With r²SCAN, we obtain for Mo2Rh4Pt3 (C2/m) a spectral reflectance R(λ) at 450 nm of 70 %, a spectral reflectance R(λ) at 550 nm of 71 %, a spectral reflectance R(λ) at 633 nm of 72 % and a spectral reflectance R(λ) at 650 nm of 72 %.

Calculations on Pd5Sc2Ge (Pbam, #55) with r²SCAN yield a V_zz at the Sc nucleus of -0.47 ×10²¹ V/m², a (V_xx − V_yy)/V_zz at the Sc site of 0.71, a magnitude of the Sc quadrupole coupling constant of 2.48 MHz, a highest-frequency Sc NQR line of 0.504 MHz, a V_zz at the Ge nucleus of 5.43 ×10²¹ V/m² and a (V_xx − V_yy)/V_zz at the Ge site of 0.95.

Calculations on Ba3Ga4Sn4 (Immm) with r²SCAN yield a shortest Ga–Ga distance of 2.43 Å, a first-neighbor distance r(Ga–Sn) of 2.69 Å and a first-neighbor distance r(Ba–Sn) of 3.60 Å.

With r²SCAN, we obtain for OsLi2O4 (P-1, #2) a cohesive energy with SOC of 4.82 eV atom⁻¹.

Calculations on Ni(NO3)2·2H2O (P21/c) with r²SCAN+U+rVV10 yield a rigidity modulus of 21.4 GPa, a Young modulus of 52.9 GPa, a ν of 0.24, a ρ of 2.68 g cm⁻³, a bulk modulus of elasticity of 33.0 GPa and a universal elastic anisotropy index of 0.58.

With r²SCAN+rVV10, we obtain for UCaTl2Se4 (P2/m, #10) a first-neighbor distance r(U–Se) of 2.79 Å, a first-neighbor distance r(Ca–Se) of 2.94 Å and a first-neighbor distance r(Tl–Se) of 3.24 Å.

Calculations on ZrTiCu (P4/mmm) with r²SCAN yield a real part ε_1 of the complex permittivity for 633 nm light of -4.7 and an imaginary part of the relative permittivity at 633 nm of 27.

Calculations on AlAgPdSc (F-43m, #216) with r²SCAN yield an enthalpy of formation of -0.63 eV atom⁻¹.